Simulation summary

r2SCAN meta-GGA predicts that Na$_2$LiAuS$_2$ (#72) has an electronic permittivity by r2SCAN of 4.23. r2SCAN meta-GGA predicts that CaInI3 (Cmcm) has an electronic permittivity by r2SCAN of 4.76. r2SCAN meta-GGA gives Tl$_2$Pt$_3$S$_4$ (#10) an electronic permittivity by r2SCAN of 15.06. r2SCAN meta-GGA gives Li$_2$Si$_2$O$_5$ (#37) an electronic permittivity by r2SCAN of 2.41. r2SCAN meta-GGA gives Hg$_4$SeF$_6$ (#227) an electronic permittivity by r2SCAN of 4.20. r2SCAN meta-GGA predicts that Rb$_2$CdO$_2$ (#60) has an electronic permittivity by r2SCAN of 3.43. r2SCAN meta-GGA gives Ag$_3$Cu$_2$Au$_3$S$_4$ (#166) an electronic permittivity by r2SCAN of 9.24. r2SCAN meta-GGA gives CsTlTe$_2$ (#140) an electronic permittivity by r2SCAN of 7.00. r2SCAN meta-GGA gives Cs2CaH4 (I4/mmm) an electronic permittivity by r2SCAN of 3.07. r2SCAN meta-GGA predicts that KTl$_3$Cl$_4$ (#221) has an electronic permittivity by r2SCAN of 3.77. r2SCAN meta-GGA gives Na$_2$(ClO$_4$)F (#46) an electronic permittivity by r2SCAN of 2.01. r2SCAN meta-GGA gives Cs2CaCl4 (I4/mmm) an electronic permittivity by r2SCAN of 2.51. r2SCAN meta-GGA gives La$_2$GaAlO$_6$ (#148) an electronic permittivity by r2SCAN of 4.48. r2SCAN meta-GGA predicts that Li$_4$SrAs$_2$ (#166) has an electronic permittivity by r2SCAN of 7.19. r2SCAN meta-GGA gives SrCO$_3$ (#160) an electronic permittivity by r2SCAN of 2.71. r2SCAN meta-GGA predicts that CsCaCl$_3$ (#194) has an electronic permittivity by r2SCAN of 2.63. r2SCAN meta-GGA gives Hg$_3$S$_2$ (#154) an electronic permittivity by r2SCAN of 9.77. r2SCAN meta-GGA predicts that BaCuSF (#129) has an electronic permittivity by r2SCAN of 5.07. r2SCAN meta-GGA gives orthorhombic InS (Pnnm) an electronic permittivity by r2SCAN of 8.50. r2SCAN meta-GGA predicts that LaYV$_2$O$_8$ (#119) has an electronic permittivity by r2SCAN of 3.95. r2SCAN meta-GGA predicts that Pb$_2$GaSbO$_6$ (#225) has an electronic permittivity by r2SCAN of 5.65. r2SCAN meta-GGA predicts that half-Heusler HfIrSb (F-43m) has an electronic permittivity by r2SCAN of 14.34. r2SCAN meta-GGA gives Pb3Be3(TeO6)(PO4)2 (P321) an electronic permittivity by r2SCAN of 3.79. r2SCAN meta-GGA gives K$_6$BiH$_2$I (#225) an electronic permittivity by r2SCAN of 4.45.